crystal; space group; case; theory; remark; result
Ga3Al3As5Sb; #1; neutral interstitial H atom, 24-atom cell, from the pure elements; GGA-PBE; doubtful; formation energy E_f 1.5 eV
GeBiSbTe4; #160; isolated sheet, 1 layer; DFT-LDA; doubtful: it includes the strain energy of another functional's geometry; E_form -0.1 eV/atom
TiSiC2; #156; (11-20) surface, 4.9 Å film; GGA-PBEsol; -; ionization energy 4.3 eV
AuSn2; #225; neutral Au vacancy, 24-atom cell; r2SCAN+rVV10; -; N(E) within ~0.4 eV of E_F 0.458 states/eV per atom
Hf2TiCN2; #139; (001) surface, 13.7 Å film; PET-OMat-S (machine-learned potential); -; surface formation energy 0.7 J m-2
InLiO; Cmmm; neutral Li vacancy, under -0.8% of biaxial strain in the (110) plane (on the ordered crystal's own axes), 24-atom cell, from the pure elements; SevenNet-0 (machine-learned potential); -; formation energy E_f 2.2 eV
ferroelectric LiNbO3; -; (11-20) surface, 5.2 Å film; GGA-PBE; -; "mean nearest-neighbor separation 1.859 Å; film thickness measured between the outermost atomic centers 4.858 Å; shortest interatomic distance 1.791 Å"
Ga4TeSe2S; #156; P atom occupying a Te lattice site, 1 in 4; PBE+D3(BJ); -; "a 3.780 Å; cell length c 15.78 Å; mean distance between the dopant and its 3 nearest neighbours 2.320 Å; change in cell volume per atom -2.788 %"